- m-HfO2 (111) slab in vacuum (P21/c, 6 cation layers), bare, doped with 2 N for O and 1 O vacancy per 49 Å² cell, dopants in the middle layers: r2SCAN+rVV10 (remark: not checked against measurements) mean change in the bond vectors far from the dopants 0.04 Å